Within r2SCAN meta-GGA, orthorhombic Na9SbP2 (space group Immm, orthorhombic) (remark: doubtful: it includes the strain energy of another functional's geometry) is found to have an energy of mixing ΔE_mix (reference states: Na3P and Na3Sb, both in space group Fm-3m) of 10.58 meV/atom.

Na9Sb2P (space group Immm) was studied in r2SCAN meta-GGA (remark: doubtful: it includes the strain energy of another functional's geometry), where its energy of mixing ΔE_mix (reference states: Na3P and Na3Sb, both in space group Fm-3m) equals 3.593 meV/atom.